First-principles data

Sr$_4$Mn$_4$Sn$_3$Ge [I4mm, tetragonal] | DFT-HSE06 (remark: not the ground state) | magnetic moment 1.62 μB per atom